DFT results

Task: estimate the r²SCAN result for Sc2ZrO5 (space group Pnma).
Answer: ρ_calc 4.05 g/cm3, decomposition energy (negative if stable) 194 meV per atom and E_coh 7.11 eV atom⁻¹

Q: What does r2SCAN+rVV10 give for Zr5Sb3 (space group P63/mcm)?
A: The specific surface energy of the easiest face in its most favourable termination is 1.03 J/m2 and the electron work function for the energetically most favorable surface orientation and termination is 3.96 eV.

Q: What does r²SCAN give for Ti4MoC5 (space group P63/mmc) (temperature: 300, doping: 20)?
A: The complexity factor (n-type, 10²⁰ carriers/cm³, 300 K) is 14.0, the p-type Nv*K* at 300 K and a carrier density of 10²⁰ cm⁻³ is 0.2 and the two-signed thermopower at 300 K is 0.0 μV K⁻¹.

Q: What does G0W0@r2SCAN, with spin-orbit coupling where it matters, averaged at 300 K, over all directions give for tetragonal Zn₂TiO₄ (start: r²SCAN, carriers: electrons)?
A: The G0W0 avg. electron mass m* is 2.04 m0.

Q: What does r2SCAN+rVV10 give for an ordered Hf₀.₂₅Ti₀.₇₅(202̄1) slab (space group P6/mmm, hexagonal)?
A: The work function is 4.11 eV.

Task: estimate the r²SCAN result for intermetallic CoCu (space group R3̄m, rhombohedral) (remark: the magnetic order is undecided).
Answer: site magnetic moment (max.) 1.90 μ_B, μ_0M_s 0.00 T, absolute spin polarisation at the Fermi level 0.00 % and FM stabilisation energy against the most favourable competing order -3 meV per magnetic atom

Q: What does r2SCAN+rVV10 give for Cu₂HgSnSe₂S₂ (space group C2, monoclinic)?
A: The ρ_calc is 6.14 g/cm3, the decomposition energy (negative if stable) is 26 meV per atom and the E_coh is 3.34 eV atom⁻¹.

Q: What does r2SCAN+rVV10 give for Zn₃SeS₂ (space group Cmc2₁, orthorhombic)?
A: The shear modulus is 33 GPa and the modulus of elasticity in tension is 86 GPa.

Q: What does r2SCAN+U give for Ni₂CoV₃(PO₄)₆ (space group R3, rhombohedral)?
A: The shear modulus is 58 GPa and the modulus of elasticity in tension is 154 GPa.

Q: What does r²SCAN give for an intermetallic NdMg₂Ag(310) slab (space group Fm3̄m, cubic)?
A: The surface energy σ is 0.92 J/m2.

Task: estimate the r²SCAN result for the (101) surface plane of Nb₂N₃ (niobium nitride) (space group Pnma, orthorhombic).
Answer: work function 5.13 eV

Task: estimate the r2SCAN+rVV10 result for InGa₂N₃ (indium gallium nitride) (space group Cmc2₁, orthorhombic).
Answer: shear modulus 90 GPa and modulus of elasticity in tension 231 GPa

Task: estimate the r2SCAN, from the Fermi surface result for intermetallic Li₂MgAl₅ (space group I4/mmm, tetragonal).
Answer: average plasma frequency ωp 7.79 eV

Task: estimate the RPA, on RPBE's structures result for the (02-21) surface of Hf2NiAl3 (space group R-3m).
Answer: CO adsorption energy E_ads calculated within the random-phase approximation (RPA) -1.56 eV

Q: What does r²SCAN give for Rb2HgSiSe4 (space group I-42m)?
A: The shear modulus is 11 GPa and the modulus of elasticity in tension is 29 GPa.

Q: What does r²SCAN give for the (101̄4) surface plane of Ni₃Si₄ (nickel silicide) (space group R3̄m, rhombohedral)?
A: The r2SCAN-calculated energy of nondissociative adsorption of H₂S is -0.58 eV.

Task: estimate the the study of a defect (r2SCAN, against HSE06's band edges, with one trapped carrier's self-interaction removed) result for interstitial Zn in wolframite-type GaTaO4 (space group P2/c).
Answer: mid-gap defect formation energy in the most favourable chemical-potential limit 0.40 eV and ΔEf of the interstitial (EF at mid-gap, μ of the pure element) 0.40 eV

Q: What does r²SCAN give for intermetallic Mn₂FeCo (space group F4̄3m, cubic)?
A: The formation energy is 0.04 eV atom⁻¹.

Q: What does r²SCAN give for cation-ordered wurtzite Zn₃WN₄?
A: The ρ_calc is 7.43 g/cm3, the decomposition energy (negative if stable) is -188 meV per atom and the E_coh is 4.36 eV atom⁻¹.

Task: estimate the r2SCAN+rVV10, against HSE06's band edges result for a Niᵢ center in TeSe (space group P1, triclinic).
Answer: donor transition level below the conduction band minimum 0.77 eV and min(ET − EV, EC − ET) for the deepest defect level 0.25 eV

Q: What does r²SCAN give for Sc₂HfS₄ (scandium hafnium sulfide) (space group Cmmm, orthorhombic)?
A: The V/N is 19.7 Å³/atom.

Task: estimate the r2SCAN+rVV10 result for C6H4O4N2 (space group P21/c).
Answer: magnetic moment per atom 0.00 μB/atom

Q: What does r²SCAN give for Ba₃Nb₄O₁₂ (barium niobium oxide) (space group P4/mmm, tetragonal)?
A: The V/N is 14.0 Å³/atom.

Q: What does r²SCAN give for intermetallic FeCo₂Pb₃ (space group Pmma, orthorhombic)?
A: The magnetic moment per atom is 1.05 μB/atom.

Task: estimate the r²SCAN result for Zn₂AlO₂N (space group Cmc2₁, orthorhombic).
Answer: ρ_calc 4.99 g/cm3, decomposition energy (negative if stable) 11 meV per atom and E_coh 4.51 eV atom⁻¹

Task: estimate the r2SCAN+rVV10 result for AsS2 (space group C2).
Answer: V/N 23.5 Å³/atom

Task: estimate the r²SCAN result for Zr₅Si₃B (space group P6₃/mcm, hexagonal).
Answer: ρ_calc 5.80 g/cm3, E_coh 6.28 eV atom⁻¹ and electronic DOS g(EF) 0.611 per eV per atom

Task: estimate the r2SCAN+rVV10 result for Ga₂GeTe (space group I4̄2d, tetragonal).
Answer: bulk modulus K 56 GPa

Task: estimate the r²SCAN result for a chalcopyrite CdGeAs₂(100) slab.
Answer: r2SCAN-calculated energy of nondissociative adsorption of CO₂ -0.25 eV

Task: estimate the r²SCAN result for a Liᵢ center in ZnIn₂GeN₄ (space group I4̄2m, tetragonal).
Answer: partial atomic volume of a single added Li atom 9.6 Å3 and M_tot(host cell + one Li atom) − M_tot(host cell) 0.00 μ_B

Task: estimate the r²SCAN result for intermetallic DyCd₄ (space group Imma, orthorhombic) (remark: 4f moments left out).
Answer: magnetic moment per atom 0.00 μB/atom

Task: estimate the r²SCAN result for the (001) surface plane of PbHo₂Te₄ (lead holmium telluride) (space group P2/m, monoclinic) (remark: may be polar).
Answer: surface energy σ 0.57 J/m2